DFT results

Sn4PtPd3Sr2 (P-4m2)
functional: r2SCAN meta-GGA
mean net atomic charge of Sr from Bader analysis: 1.43 e
mean net atomic charge of Pd from Bader analysis: -0.89 e
mean net atomic charge of Pt from Bader analysis: -1.16 e
mean net atomic charge of Sn from Bader analysis: 0.24 e

C24H18Cl2N4O2 (P-1)
functional: r2SCAN+rVV10
E above hull: 190 meV/atom
cohesion energy: 5.26 eV/atom
crystal density: 1.56 g cm⁻³